Computed values

We ran r2SCAN+rVV10 on Mn4LaSe8 (R-3m, no. 166) and found that its magnetisation μ0M is 0.53 T and its spin polarisation at the Fermi level is 100 %.